Calculated properties

formula	space group	functional	remark	result
Bi2GaSbTe6	P1	HSE06	doubtful: it includes the strain energy of another functional's geometry	E$_{rel}$ (reference: Pm ordering, 30% unlike pairs) -24.56 meV atom⁻¹
Cs2SiH6	Fm-3m	M08-SO	-	calculated minimum direct band gap 5.519 eV
tetragonal RuPt$_{6}$Ni	P4/mmm	GGA-PBEsol	-	magnetic moment per atom 0.08 μB per atom
MnFe2PtNi2	Pmmm	GGA-PBEsol	doubtful	DOS within ~0.2 eV of E$_{F}$ 0.997 states/eV per atom; spin polarisation of the electronic states near the Fermi level -14.80 %